crystal & method & remark & result \\
\hline
the reaction Ti(CH3)(NH2)Cl3* + H* → Ti(NH2)Cl3* + CH4* on N/Ti-terminated TiN(100) & rev-vdW-DF2 & - & TS Ti···C distance (bond cleavage) 2.52 Å; TS C···H distance (bond formation) 1.50 Å; abs(ν_imag) at the TS, rigid slab 1387 cm^-1; transition-state net Bader charge of the adsorbate -0.74 e; ZPE correction to the forward barrier 0.02 eV \\
reaction Ti(CH3)* → Ti* + CH3* on Al-terminated γ-TiAl(110) & rev-vdW-DF2 & - & TS Ti···C distance (bond cleavage) 3.82 Å; abs(ν_imag) at the TS, rigid slab 37 cm^-1; transition-state net Bader charge of the adsorbate -0.46 e; ZPE correction to the forward barrier 0.00 eV \\
reaction Ti(cyclo[CCHCHCHCH])(N(CH3)2)3* → Ti(N(CH3)2)3* + cyclo[CCHCHCHCH]* on Si-terminated C54-TiSi2(111) & rev-vdW-DF2 & DFT didn't follow the whole path & TS Ti···C distance (bond cleavage) 3.32 Å; abs(ν_imag) at the TS, rigid slab 64 cm^-1; transition-state net Bader charge of the adsorbate -1.50 e; ZPE correction to the forward barrier -0.06 eV \\
loss of one CH3CH(CH2)CH3 ligand from Ti(CH3CH(CH2)CH3)(CH3)Cl2* to form Ti(CH3)Cl2* and CH3CH(CH2)CH3* on aluminum-terminated Al3Ti(110) & rev-vdW-DF2 & - & TS Ti···C distance (bond cleavage) 3.83 Å; abs(ν_imag) at the TS, rigid slab 55 cm^-1; transition-state net Bader charge of the adsorbate -1.84 e; ZPE correction to the forward barrier -0.07 eV \\